DFT results

formula, case, theory, remark, result
amorphous indium gallium oxide with an atomic In:Ga ratio of 3:1, "O atom (bonded to 3 In and 1 Ga; to 2 In and 1 Ga without the defect; 3.21 Å from the defect) at an O vacancy with one H 3.7 Å away (charge -1; as H on metal; the missing O was bonded to 2 In and 1 Ga; the metals nearest to the vacant site are In at 2.0 Å, In at 2.0 Å, In at 3.4 Å, In at 3.4 Å and In at 3.5 Å)", DFT (r2SCAN), "such values missed their lab check; a learned potential made the glass; metals trap two of the electrons, and in HSE06 such forms are almost never as stable as charge +1", oxygen-17 quadrupolar coupling C_Q -2.56 MHz; η (EFG) 0.85
amorphous In-Ga oxide (In:Ga = 1:2), "O atom (bonded to 1 In and 2 Ga; 2.73 Å from the defect) at an O vacancy holding one H (charge +1; as H on metal; the missing O was bonded to 2 In and 1 Ga; nearest metals Ga at 1.7 Å, In at 2.1 Å, In at 2.3 Å, Ga at 3.4 Å and Ga at 3.5 Å)", LAK on r²SCAN geometries, such values missed their lab check; a learned potential made the glass, oxygen-17 quadrupolar coupling C_Q 5.95 MHz